{"formula": "fcc Ir Σ11 (113)[11̄0] symmetric tilt grain boundary containing Co solute", "case": "lowest-energy site, one solute atom per 0.86 nm²", "xc": "r2SCAN", "shortest Co-Ir distance from the solute [Å]": 2.53, "Bader charge of the Co solute [e]": 0.60, "Hirshfeld magnetic moment of the Co solute [μB]": 1.98, "Voronoi volume of the Co solute [Å³]": 14.3}